Simulation summary

r²SCAN+rVV10 predicts that a film of Bi4Ge3O12(110) [I-43d] on LaAlO3(11-20) [R-3c] has an ideal work of separation (W_sep) of 1.32 J/m2, a closest atomic contact across the interface of 1.84 angstrom and an interfacial dipole shift of -1.09 eV.
r²SCAN+rVV10 with HSE06 band edges predicts that NaO(10-10) [P-62m] contacted by Co(0001) [P63/mmc] (remark: this method failed a lab check: a barrier's change between two metals on one substrate) has a Schottky barrier height for electrons of 0.63 eV and a Schottky barrier height for holes of 3.35 eV.